compound  space group  system  measured  theory  remark  result
Co2IrSi4Ti  Pm, #6  at 12 GPa  -  GGA-PBEsol  -  calculated band gap 0.00 eV
Hf3S6Se2Zr  Cm, #8  +1.2% biaxial strain in the (100) plane  -  PBE+D3(BJ)  -  energy relative to the unstrained cell 2.744 meV/atom; mean in-plane stress, positive in tension 1.762 GPa
Cl2La2P2Sr  Cc, #9  +0.5% biaxial strain in the (001) plane  -  PET-MAD-S 1.6 (machine-learned potential)  -  volume 26.9 Å³/atom
ordered GeS0.75Se0.25  Imm2, #44  -  -  rev-vdW-DF2  -  volume 20.9 Å³/atom
AlInS3  Cm, #8  -1% uniaxial strain along [010]  -  GW (G₀W₀@PBE)  -  calculated band gap 1.88 eV
ordered Ga0.25Al0.75As  Amm2, #38  -1.5% uniaxial strain along [100]  Ga0.25Al0.75As (alloy, F-43m): refractive index = 3.027 (film, at 1550 nm, m-line grating coupling)  GGA-PBEsol  doubtful  long-wavelength refractive index (mean over directions) 3.229
orthorhombic tridymite (SiO2)  C2221  +1.5% uniaxial strain along [100]  -  GGA-PBE  -  energy relative to the unstrained cell 0.449 meV/atom; uniaxial stress, positive in tension 0.900 GPa
15R-ZnS  R3m  -  -  GGA-PBE  -  energy relative to the P63mc structure -0.31 meV/atom